First-principles data

| Compound | Method | Result |
|---|---|---|
| LaCuO2(01-12)/monoclinic Ga2O3(100) heterostructure | r2SCAN+rVV10 with HSE06 band edges | band offset VBM(LaCuO2) − VBM(Ga2O3) 1.68 eV; band offset CBM(LaCuO2) − CBM(Ga2O3) 1.33 eV |
| CaHCl(001)/Rb2S(110) heterostructure | r2SCAN+rVV10 with HSE06 band edges | band offset VBM(CaHCl) − VBM(Rb2S) -2.53 eV; band offset CBM(CaHCl) − CBM(Rb2S) -0.573 eV |
| I-42d AgGaSe2(101) on Pn-3m Cu2O(110) | r2SCAN+rVV10 with HSE06 band edges | band offset VBM(AgGaSe2) − VBM(Cu2O) -0.270 eV; band offset CBM(AgGaSe2) − CBM(Cu2O) -0.833 eV |
| Ga7Te10(01-12)/CsCl(110) heterostructure | r2SCAN+rVV10 with HSE06 band edges | band offset VBM(Ga7Te10) − VBM(CsCl) 2.62 eV; band offset CBM(Ga7Te10) − CBM(CsCl) -2.48 eV |